First-principles data

| Formula | Space group | Method | NN La–Co separation [Å] | NN La–Ni separation [Å] |
|---|---|---|---|---|
| La4Co2Ni | I-42d | DFT-r2SCAN | 2.64 | 2.82 |